First-principles data

| Compound | Symmetry | Case | Functional | Remark | Magnetic moment [μB/atom] | lab value |
|---|---|---|---|---|---|---|
| CePdAs | P63/mmc | - | DFT-HSE06 | - | 0.3 | - |
| LaCr2SiGeC | P4mm | - | DFT-PBEsol | - | 0.1 | - |
| L12 Fe3Ga | Pm-3m | sheared by +1.5% between the [001] and [110] axes | r2SCAN+rVV10 | - | 1.8 | - |
| Fe5Al4Si | P4/mmm | +3% biaxial strain in the (110) plane, other dimensions held | TM | - | 0.2 | - |
| F2LiMn3S4 | P-3m1 | - | DFT-r2SCAN | - | 1.2 | - |
| CCrN2W2 | C2 | external pressure of 5 GPa | r2SCAN+rVV10 | - | 0.3 | - |
| trirutile-type NiO6Ta2 | - | - | DFT-PBEsol | - | 0.2 | - |
| F6NaRu | R-3 | +1% (0001) biaxial strain, out-of-plane dimension fixed | DFT (LDA) | - | 0.4 | - |
| Mn2Rh2BiSb | P-4m2 | - | HSE03 | - | 1.4 | - |
| Co3Ge | Pm-3m | - | BLYP | - | 0.8 | - |
| Cd3Mn2SeTe4 | I-4m2 | - | DFT-r2SCAN | not the ground state | 1.0 | - |
| CuF6MgNa | P312 | - | DFT (LDA) | - | 0.2 | - |
| O6Ti2W | C2 | - | PBEsol+SOC | - | 0.1 | - |
| FeRhCo4 | Amm2 | - | DFT (LDA) | - | 1.4 | - |
| Co2GaY3 | P4/mmm | - | DFT-HSE06 | - | 0.3 | - |
| VFePt2 | P4/mmm | - | DFT-PBEsol | doubtful | 0.2 | - |
| Cl4Co4OS3 | P3m1 | same cell size and shape as Ir4S3OCl4 | BEEF-vdW | doubtful: it relaxed to a cell whose proportions differ from the given one's by over 8% | 0.0 | - |
| Ag2CrInO4 | C2/m | - | optB86b-vdW+U | not the ground state | 0.0 | - |
| Ga2TaTi4V | I4/mmm | - | DFT-r2SCAN | - | 0.1 | - |
| Au7RhTi4 | C2/m | - | HISS | - | 0.5 | - |
| Co3IrTa2 | R-3m | - | HISS | - | 0.7 | - |
| CrCuSe4 | P2/m | same cell size and shape as CrAuSe4 | DFT-PBEsol | - | 0.0 | - |
| L12 CrPd3 | Pm-3m | uniaxial strain ε = -1% along [001] | MS0 | - | 0.0 | - |
| AlO3Ti | R-3 | biaxial ε_∥ = +1%, (0001) plane | DFT-HSE06 | - | 0.2 | - |
| Co3Ga2Mn | P2/m | - | PBEsol+SOC | - | 0.8 | - |
| C5CrSi3Ti | P3m1 | biaxial ε_∥ = -1%, (0001) plane | DFT-r2SCAN | - | 0.2 | - |
| Fe3Ge | Pm-3m | -3% uniaxial strain along [111], other dimensions held | BEEF-vdW | - | 1.6 | unstrained Fe3Ge (cubic L1_2 (ε1), Pm-3m): saturation moment per atom 1.65 μB (0 K) |
| MnGa | P213 | at 10 GPa | DFT-HSE06 | - | 1.7 | - |
| LaNi2 | Fd-3m | same cell size and shape as LaRh2 | DFT-HSE06 | - | 0.2 | - |
| FeOPdTe | P4/nmm | uniaxial [110] strain of -1.5%, laterally clamped | DFT-PBEsol | - | 0.8 | - |
| BiFe2NbO6 | R3 | - | PBEsol+SOC | - | 0.8 | - |
| AlCo2Ni | P4/mmm | external pressure of 12 GPa | revTPSS | - | 0.7 | - |